Calculated properties

Bi8Fe3NiO16 (C2, no. 5)
functional: PBE+U
largest atomic spin magnetic moment: 3.730 Bohr magnetons

BrCl3Li4 (C2/m, no. 12), (010) biaxial strain, ε = +2.4%
functional: GW (G0W0@PBE)
computed E_gap: 7.75 eV

cadmoselite (CdSe), +2.4% (0001) biaxial strain, out-of-plane dimension fixed
functional: r²SCAN
electron effective mass m*: 0.09 mₑ
lab value: unstrained CdSe (P63mc): electron mass = 0.13 m_e (mean value)

rock-salt FK
functional: r²SCAN
computed E_gap: 6.91 eV
lab value: band gap = 10.7 eV (rocksalt)